Computed values

Compound, Space group, Case, Functional, Remark, Result
trigonal VZr2S3Se3, P3m1, -, GGA-PBEsol, -, average DOS within approximately ±0.2 eV of the Fermi level 0.290 states/eV per atom; spin polarisation of the electronic states near the Fermi level 67.85 %; maximum spin magnetic moment on a single atom 1.569 Bohr magnetons
hexagonal MgZrAg, P6_3/mmc, -, HSE, -, average DOS within approximately ±0.2 eV of the Fermi level 0.510 states/eV per atom
tetragonal Zr3Mn2Pd, P4/mmm, -, GGA-PBEsol, -, average DOS within approximately ±0.2 eV of the Fermi level 0.570 states/eV per atom; modulus of rigidity (Hill average) 46.20 GPa; polycrystalline Young's modulus (Hill) 126.6 GPa; second-order elastic constant C11 285.8 GPa; second-order elastic constant C12 92.86 GPa; second-order elastic constant C13 112.2 GPa
delta′-niobium nitride, -, P = 10 GPa, revTPSS, -, average DOS within approximately ±0.2 eV of the Fermi level 0.199 states/eV per atom; mean magnitude of the group velocity on the Fermi surface 4.562 10⁵ m/s
tetragonal Rh2PdSn, I4/mmm, -, DFT-LDA, -, average DOS within approximately ±0.2 eV of the Fermi level 1.265 states/eV per atom; mean magnitude of the group velocity on the Fermi surface 2.655 10⁵ m/s
Sc2Te, P-3m1, -, r²SCAN, -, average DOS within approximately ±0.2 eV of the Fermi level 1.490 states/eV per atom; mean magnitude of the group velocity on the Fermi surface 1.896 10⁵ m/s; direction-averaged ω_p 2.542 eV; unscreened plasma energy in the basal plane 2.522 eV; c-axis Drude plasma frequency 2.581 eV; orientationally averaged ρλ figure of merit 16.63 10⁻¹⁶ Ω m²
BaMgGaSn2, I-4m2, -, DFT-LDA, -, average DOS within approximately ±0.2 eV of the Fermi level 0.420 states/eV per atom
tetragonal Ti2Pt2NiCuZn2, P-4m2, -, vdW-DF3-opt1, -, average DOS within approximately ±0.2 eV of the Fermi level 0.750 states/eV per atom
tetragonal MgScSi2, P4/mmm, with the lattice vectors of MgScGe2, GGA-PBEsol, -, average DOS within approximately ±0.2 eV of the Fermi level 0.499 states/eV per atom; direction-averaged ω_p 6.644 eV; unscreened plasma energy in the basal plane 7.095 eV; c-axis Drude plasma frequency 5.633 eV; orientationally averaged ρλ figure of merit 8.999 10⁻¹⁶ Ω m²; (ρλ)_ab 8.141 10⁻¹⁶ Ω m²
tetragonal WPd4, I4/m, -, r²SCAN+rVV10, -, average DOS within approximately ±0.2 eV of the Fermi level 0.701 states/eV per atom
B11 TiAg, P4/nmm, -, HISS, -, average DOS within approximately ±0.2 eV of the Fermi level 0.291 states/eV per atom
trigonal BaSrAg2As2, P-3m1, with the lattice vectors of BaSrAg2P2, DFT-LDA, -, average DOS within approximately ±0.2 eV of the Fermi level 0.102 states/eV per atom
orthorhombic ScZnGaAl, Pmmm, -, HSE, -, average DOS within approximately ±0.2 eV of the Fermi level 0.231 states/eV per atom; mean magnitude of the group velocity on the Fermi surface 9.578 10⁵ m/s
hexagonal cobalt monoboride (CoB), P-6m2, -, r²SCAN, -, average DOS within approximately ±0.2 eV of the Fermi level 0.400 states/eV per atom; mean magnitude of the group velocity on the Fermi surface 2.259 10⁵ m/s
rhombohedral LaAuPd2, R3m, -, r²SCAN, -, average DOS within approximately ±0.2 eV of the Fermi level 0.495 states/eV per atom; mean magnitude of the group velocity on the Fermi surface 4.709 10⁵ m/s
tetragonal Sc5RuAl4, P4/mmm, -, r²SCAN, -, average DOS within approximately ±0.2 eV of the Fermi level 0.369 states/eV per atom
orthorhombic In2B2N3As, Pmm2, -, BEEF-vdW, -, average DOS within approximately ±0.2 eV of the Fermi level 0.266 states/eV per atom
cubic titanium trialuminide (TiAl3), Pm-3m, P = 12 GPa, r²SCAN+SOC, -, average DOS within approximately ±0.2 eV of the Fermi level 0.507 states/eV per atom
hexagonal Sc2S, P6_3mc, -, r²SCAN, -, average DOS within approximately ±0.2 eV of the Fermi level 0.901 states/eV per atom; direction-averaged ω_p 2.092 eV; unscreened plasma energy in the basal plane 2.013 eV; c-axis Drude plasma frequency 2.241 eV; orientationally averaged ρλ figure of merit 23.05 10⁻¹⁶ Ω m²; (ρλ)_ab 22.77 10⁻¹⁶ Ω m²
rhombohedral Sn4SiGe3, R3m, -, HISS, -, average DOS within approximately ±0.2 eV of the Fermi level 0.039 states/eV per atom
hexagonal ScNiSi, P-62m, with the lattice vectors of ScNiAl, r²SCAN+rVV10, -, average DOS within approximately ±0.2 eV of the Fermi level 0.350 states/eV per atom
B19 VPt, Pmma, -, HSE, -, average DOS within approximately ±0.2 eV of the Fermi level 0.743 states/eV per atom; mean magnitude of the group velocity on the Fermi surface 4.156 10⁵ m/s
monoclinic Au2Ge2BiSb, Pm, uniaxial strain ε = +0.5% along [001], r²SCAN, -, average DOS within approximately ±0.2 eV of the Fermi level 0.433 states/eV per atom
tetragonal WCu2Ni, P4/mmm, -, PBEsol+SOC, -, average DOS within approximately ±0.2 eV of the Fermi level 1.302 states/eV per atom
tetragonal La2CdCu, P4/mmm, with the lattice vectors of La2AgCu, r²SCAN+SOC, -, average DOS within approximately ±0.2 eV of the Fermi level 0.866 states/eV per atom; mean magnitude of the group velocity on the Fermi surface 3.817 10⁵ m/s
rhombohedral IrCu5, R32, -, GGA-PBEsol, -, average DOS within approximately ±0.2 eV of the Fermi level 0.483 states/eV per atom; modulus of rigidity (Hill average) 61.23 GPa; polycrystalline Young's modulus (Hill) 166.4 GPa; second-order elastic constant C11 293.5 GPa; second-order elastic constant C12 174.7 GPa; second-order elastic constant C13 127.1 GPa
monoclinic Ti4GaSn, C2/m, -, HSE, -, average DOS within approximately ±0.2 eV of the Fermi level 0.400 states/eV per atom
cubic VFeCoGa, F-43m, ε_biax = +0.8% in the (001) plane, r²SCAN, doubtful, average DOS within approximately ±0.2 eV of the Fermi level 0.614 states/eV per atom; mean magnitude of the group velocity on the Fermi surface 2.027 10⁵ m/s; spin polarisation of the electronic states near the Fermi level 55.14 %; maximum spin magnetic moment on a single atom 1.160 Bohr magnetons; strain energy E_s 0.752 meV/atom; average in-plane stress (tensile positive) 1.147 GPa
orthorhombic Mg2Ir3Zn3, Amm2, -, DFT-LDA, -, average DOS within approximately ±0.2 eV of the Fermi level 0.515 states/eV per atom
trigonal Sc2PtGa3, P3m1, -, r²SCAN, -, average DOS within approximately ±0.2 eV of the Fermi level 0.524 states/eV per atom
tetragonal Mg2ScPd3, P4/mmm, -, r²SCAN, -, average DOS within approximately ±0.2 eV of the Fermi level 0.445 states/eV per atom
L12 Ni3Sn, Pm-3m, "+3% biaxial strain in the (001) plane, other dimensions held", GGA-PBEsol, -, average DOS within approximately ±0.2 eV of the Fermi level 0.729 states/eV per atom; mean magnitude of the group velocity on the Fermi surface 1.406 10⁵ m/s; strain energy E_s 26.95 meV/atom; average in-plane stress (tensile positive) 10.72 GPa